We ran HSE06+D3(BJ)//r2SCAN+rVV10 on 2-atom Nb nanocluster on adsorbate-free beta-Si3N4(0001) (lowest-energy isomer identified, without surface reaction) (remark: the same calculation in r2SCAN+rVV10 missed its lab check; an atom lies within the surface; the surface is metastable, as it has a lower form) and found that its per-atom atomisation energy of the adsorbed cluster into gas-phase atoms, leaving the clean slab is 6.82 eV.